According to r²SCAN, the point defect N_O (next to 2 Hf and 1 Nb) in HfNbO4 (space group P-421m) (1/16 substitution) has a substitution energy E$_{sub}$ of 2.41 eV.
According to r²SCAN, tetragonal Ag$_{3}$Ba$_{2}$GeIn$_{3}$Li (space group P-4m2) has an electronic DOS in a window of about ±0.4 eV centered on the Fermi energy of 0.593 states/eV per atom.
At the DD-r2SCANH level, a neutral Al interstitial in AlBrI2 (space group Cm) (36-atom cell) shows a calculated E$_{LUMO}$ − E$_{HOMO}$ of 1.998 eV, a total spin moment m$_{s}$ of the cell of 1 μ_B and a largest single-site spin moment (m$_{max}$) of 0.208 μ_B.
According to LDA, the (10-10) surface of Sc3GaO (space group P63/mmc) (21.0 Å film) (remark: doubtful: it includes the strain energy of another functional's geometry) has a specific surface energy of 1.56 J m-2.
At the r2SCAN+D3(BJ) level, monoclinic In$_{2}$S$_{5}$ (space group C2/m) shows an avg. distance from S to its 3 NNs of 2.487 angstrom.
According to mBEEF, a Ca substitutional on Mg ($\mathrm{Ca_{Mg}}$) (14-fold site) in tetragonal Ag$_{4}$AlMg$_{3}$ (space group I4/mmm) (sublattice concentration 1/15) (remark: doubtful: it includes the strain energy of another functional's geometry) has a substitution energy E$_{sub}$ of 0.60 eV.
According to PET-OMat-S (machine-learned potential), Ti2NbCo (space group P4/mmm) has a formation energy from the elements of -0.18 eV/atom.
At the SG4 level, triclinic Br$_{2}$ClRb (space group P-1) shows a calculated largest spacing between adjacent energy levels near the Fermi level of 2.272 eV and a calculated E$_{LUMO}$ − E$_{HOMO}$ of 2.272 eV.
At the PBEsol level, an O substitutional on F ($\mathrm{O_{F}}$) in trigonal AgF$_{6}$GeTl (space group P312) (5.56% O-doped) shows a total spin moment m$_{s}$ of the cell of 1 μ_B and a largest single-site spin moment (m$_{max}$) of 0.378 μ_B.
According to optB86b-vdW, a two-dimensional crystal of tetragonal BrOYb (space group P4/nmm) (2-layer) (remark: 4f levels left out) has an electron affinity (EA) of 2.90 eV.
According to r2SCAN+D3(BJ)-ATM, orthorhombic Ge$_{3}$La$_{3}$Pd (space group Imm2) has a calculated bandgap energy of 0.00 eV.
At the SG4 level, tetragonal Ag$_{2}$RhZr (space group I4/mmm) shows a minimum optical phonon frequency ω$_{min}$ at the Γ point (imaginary modes negative) of 120.0 1/cm.
At the HISS level, the (11-20) surface plane of hexagonal CaHgO$_{2}$ (space group P6$_{3}$/mmc) (film thickness 8.9 Å) shows an electron affinity (EA) of 1.78 eV.
According to HSE06, monoclinic InLaSr$_{2}$Te$_{4}$ (space group P2/m) has a calculated largest spacing between adjacent energy levels near the Fermi level of 0.506 eV and a calculated E$_{LUMO}$ − E$_{HOMO}$ of 0.506 eV.
At the LDA level, the (010) surface plane of monoclinic AlBInSb$_{3}$ (space group Cm) (film thickness 8.3 Å) shows a calculated bandgap energy of 0.39 eV.
At the vdW-DF3-opt2 level, the (100) surface plane of tetragonal Ga$_{3}$In$_{2}$P$_{5}$ (space group I-4m2) (film thickness 5.9 Å) shows an electron affinity (EA) of 5.00 eV.
According to r²SCAN, orthorhombic Co$_{2}$NiPt$_{6}$ (space group Fmmm) has an electronic DOS in a window of about ±0.4 eV centered on the Fermi energy of 0.810 states/eV per atom, a degree of spin polarisation around E$_{F}$ of -50.54 % and a largest single-site spin moment (m$_{max}$) of 2.266 μ_B.
At the PBEsol level, a Cu substitutional on Zr ($\mathrm{Cu_{Zr}}$) in c-N$_{4}$Zr$_{3}$ (space group I-43d) (16.7% Cu-doped) shows a calculated largest spacing between adjacent energy levels near the Fermi level of 0.674 eV and a calculated E$_{LUMO}$ − E$_{HOMO}$ of 0.000 eV. Measurements on undoped N4Zr3 (cubic (c-N4Zr3), I-43d) find a band gap of 1.6 eV.
At the r2SCAN+D3(BJ) level, a two-dimensional crystal of rhombohedral O$_{3}$SnZn (space group R3m) (3-layer) shows a mean distance to the closest neighbouring atom of 2.017 angstrom, a thickness between the outermost atoms of 17.89 angstrom and an average layer-to-layer distance of 6.787 angstrom.
According to HSE06, a neutral Al vacancy in Y3CuGa2Al3 (space group P31m) (27-atom cell, from the pure elements) (remark: doubtful: it includes the strain energy of another functional's geometry) has a defect formation enthalpy ΔH$_{f}$ of 1.81 eV.
At the r²SCAN level, a neutral Ga antisite on the Co site ($\mathrm{Ga_{Co}}$) in tetragonal CoFeGa (space group I4mm) (27 atoms/cell) shows an electronic DOS in a window of about ±0.4 eV centered on the Fermi energy of 0.606 states/eV per atom, a degree of spin polarisation around E$_{F}$ of -56.17 %, a total spin moment m$_{s}$ of the cell of 36.38 μ_B and a largest single-site spin moment (m$_{max}$) of 2.822 μ_B.
According to PBEsol, the (110) surface plane of monoclinic Au$_{4}$Cu$_{2}$Sr$_{3}$ (space group C2/m) (film thickness 8.3 Å) has a workfunction of 3.14 eV.
According to r²SCAN, a Pb substitutional on Ga ($\mathrm{Pb_{Ga}}$) (12-fold site) in hexagonal Cu$_{4}$Ga$_{6}$La (space group P-6m2) (sublattice concentration 1/18) has an electronic DOS in a window of about ±0.4 eV centered on the Fermi energy of 0.313 states/eV per atom.
According to r²SCAN, the (11-20) surface of MgPbSe2 (space group R3m) (10.0 Å film) has an ionisation energy of 5.04 eV.
At the LDA level, AuAg2Sn (space group I-4m2) shows an electronic DOS in a window of about ±0.2 eV centered on the Fermi energy of 0.220 states/eV per atom and an avg. Fermi velocity v$_{F}$ of 10.13 10⁵ m/s.
According to PBEsol, a (11-20) film of RuCo2PtAl4 (about 8 Å thick ({110} on the underlying cubic axes), with Si for the outermost Al) has a calculated bandgap energy of 0.00 eV.
At the r²SCAN level, tetragonal B$_{2}$CCeCo$_{2}$ (space group I4/mmm) shows a volume per atom of 10.8 Å³ per atom.
At the r2SCAN-L level, Sc3BiTe2 (space group I4/mmm) shows an electronic DOS in a window of about ±0.2 eV centered on the Fermi energy of 0.692 states/eV per atom.
According to GFN1-xTB (tight binding), In substituting for Ge (site 4 of 8) in SnGe8Si (space group R3m) (1 in 24) has an electronic DOS in a window of about ±0.4 eV centered on the Fermi energy of 0.174 states/eV per atom.
At the r²SCAN level, tetragonal PdPt$_{2}$Si$_{2}$ (space group P4/mbm) shows a formation energy from the elements of -0.50 eV/atom.
At the BEEF-vdW level, the (001) surface plane of tetragonal Au$_{4}$HfPd$_{4}$ (space group I4/mmm) (film thickness 7.8 Å) (remark: doubtful: it includes the strain energy of another functional's geometry) shows a specific surface energy of 1.44 J m-2.
At the PET-OMat-S (machine-learned potential) level, a neutral Ga vacancy (site 4 of 5) in a sheet of InGa5TeSe5 (36-atom cell, from the pure elements) shows a defect formation enthalpy ΔH$_{f}$ of 2.36 eV.